DFT results

The band of the antisymmetric Mo-Cl stretch of Cl bonded to Mo (one mode per cell) at the reacting site after the step O-MoCl4* + AlEt3 → O-MoEtCl3* + AlEt2Cl (earlier: MoCl5 binds at O-H and loses Cl as HCl) on hydroxylated (101) face of α-cristobalite SiO2 with 4.9 OH nm⁻² present as single silanols (1.6 nm² cell) was studied in r²SCAN+rVV10 (remark: such values missed their lab check in r2SCAN+rVV10; the product may have lower forms; less sure, as it couples to atoms that were held), where its harmonic wavenumber equals 373 cm-1 and its harmonic vibrational frequency upon H-to-D isotopic substitution equals 371 cm-1. The band of the C-C stretch of CH3 bonded to C (mixed with the N-C stretch of CH2 bonded to C and N; the lower in wavenumber of 2 such; one mode per cell) at the reacting site after the step O-H* + Hf(NEtMe)4 → O-Hf(NEtMe)3* + HNEtMe on Si(100)-(2×1), with one OH and one H on each dimer, and every OH on the same side of the row (1.2 nm² cell) was studied in rev-vdW-DF2 (remark: the product may have lower forms), where its harmonic wavenumber equals 868 cm-1. Within r²SCAN+rVV10, the band of the O-H stretch of hydrogen-bonded OH bonded to two Hf (the higher in wavenumber of 2 such; one mode per cell) at the reacting site after the step O-H* + O-HfCl3* → (O)2HfCl2* + HCl (earlier: HfCl4 binds at O-H and loses Cl as HCl) on a-HfO2 (6.7 OH/nm²) (1.2 nm² cell) (remark: such values missed their lab check in r2SCAN+rVV10; one small patch, and a learned potential made the glass; the product may have lower forms) is found to have a harmonic wavenumber of 3660 cm-1 and a harmonic vibrational frequency upon H-to-D isotopic substitution of 2663 cm-1.